Calculated properties

r²SCAN+rVV10//rev-vdW-DF2 gives deposition of solid Mo from gaseous Mo(CH₂CHCH₂)₄ and O₂ by Mo(CH₂CHCH₂)₄ + 12 O₂ → Mo + 12 CO₂ + 10 H₂, with all other species gaseous (remark: this method missed its lab check, putting depositions too far uphill) an electronic reaction energy of -46.57 eV, a reaction free energy with each gas at 1 bar (200 °C) of -53.14 eV, a reaction free energy with each gas at 1 bar (300 °C) of -54.20 eV and a reaction free energy with each gas at 1 bar (400 °C) of -55.29 eV.
RPBE//rev-vdW-DF2 predicts that the reaction Ru(PF3)5(g) + 15 HCOOH(g) → Ru(s) + 15 CO2(g) + 5 PH3(g) + 15 HF(g) (remark: this method missed its lab check, putting depositions too far uphill) has an electronic reaction energy of 4.91 eV, a reaction free energy with each gas at 1 bar (200 °C) of -9.23 eV, a reaction free energy with each gas at 1 bar (300 °C) of -11.78 eV and a reaction free energy with each gas at 1 bar (400 °C) of -14.34 eV.